Task: estimate the HSE06 result for a substitutional aluminum defect (Al_In) near the interface of bixbyite In₂O₃(001) capped with amorphous Al₂O₃ (in bixbyite In₂O₃, 1.1 Å from interface 1) (remark: one site in one model; this method missed its lab check).
Answer: charge-transition level (+2/+1) above the valence band edge of bixbyite In₂O₃ 0.77 eV and charge-transition level (+1/0) above the valence band edge of bixbyite In₂O₃ 0.79 eV